KNaAs2Te4 (space group P1)
functional: r2SCAN+rVV10
magnetic moment: 0.00 μB/atom

KAl(CN2)2 (space group I-42d)
functional: r2SCAN
density ρ: 1.94 g/cc
energy above the convex hull of competing phases: -6 meV per atom
cohesive energy per atom: 5.46 eV per atom

Sr2AuAs (space group Fm-3m)
functional: HSE06
theoretical energy gap: 0.78 eV

Ti3As (space group Pm-3n)
functional: PBEsol
ΔHf: -0.56 eV per atom